Simulation summary

Crystal, Symmetry, System, Method, Lowest optical phonon at the zone centre (negative if imaginary) [cm⁻¹]
Ca2ZnNi2, "Immm, no. 71", -, DFT-LDA, 124.6
MgYIr2Ga2, "P-3m1, no. 164", "+2% biaxial strain in (0001), no Poisson relaxation", MACE-MPA-0 (machine-learned potential), 53.75